Calculated properties

DFT-HSE06 run on CaLuSeS (#160) finished: electronic density of states near the Fermi level (within about 0.2 eV) = 0.290 states/eV per atom, mean carrier speed at the Fermi energy = 7.243 10⁵ m/s, isotropic shear modulus μ (Hill approximation) = 48.96 GPa, VRH Young's modulus = 120.3 GPa, elastic constant C11 = 137.0 GPa, elastic constant C12 = 34.47 GPa